[DFT-LDA] Sc₄CuAgAl₂ (P4/mmm), biaxially strained by -2% in the (001) plane: strain normal to the (001) plane = 2.925 %
[HSE06 hybrid DFT] PbTiO₃ (P4mm), +3.6% equibiaxial strain in (100), other strain components zero: computed smallest direct gap = 3.479 eV
[EAM (force field)] FePdPt₂ (P4/mmm) (remark: not the ground state): lowest optical phonon at the zone centre (negative if imaginary) = 110.8 cm⁻¹
[DFT (PBEsol)] HfZrO₄ (P4̄m2), biaxially strained by +0.75% in the (001) plane: energy relative to the unstrained cell = 2.059 meV/atom, mean in-plane stress, positive in tension = 4.306 GPa
[PET-OMat-S (machine-learned potential)] TiMoN₂ (P6̄m2): volume = 9.8 Å³ per atom
[DFT (PBEsol)] Mn6O (P-31m), +1.5% uniaxial strain along [0001], other dimensions held: mean distance to the nearest neighbour = 1.928 Å, shortest distance from O to its first shell of neighbours = 1.928 Å, longest distance from O to its first shell of neighbours = 1.928 Å
[revPBE] CaTiAsCl (Pmm2): magnetic moment = 0.49 μB per atom
[optB88-vdW] AuBr (P4₂/ncm): computed smallest direct gap = 1.270 eV